Computed values

* TaSi (I41/amd), on the lattice of TaAl: optB88-vdW DOS within ~0.2 eV of E_F 0.754 states/eV per atom, average Fermi velocity 4.348 10⁵ m/s